Computed values

amorphous InGaZnO4, Ga atom (bonded to 5 O; 2.60 Å from the defect) at an O vacancy holding two H (charge +2; as one H on metal and a hydroxyl; the missing O was bonded to 3 In and 1 Zn; nearest metals Zn at 1.7 Å, In at 2.2 Å, In at 2.3 Å, In at 2.5 Å and Zn at 3.0 Å) by DFT-r2SCAN (remark: such values missed their lab check; a learned potential made the glass) -> C_Q(⁷¹Ga) 12.5 MHz, quadrupolar asymmetry parameter η<sub>Q</sub> 0.55